Simulation summary

r²SCAN+rVV10 run on monoclinic TcC4H6S4 [C2/m] finished: effective mass of electrons = 5.40 m₀